Calculated properties

When the (001) LaPdGa6 surface (space group P4/mmm) (terminated by La over Ga and, on the other side, terminated by Ga over 2 Ga) is calculated with r2SCAN meta-GGA, the averaged surface energy E_surf is 1.17 J/m^2 and the mean tensile surface stress averaged over in-plane directions is 0.0 N/m.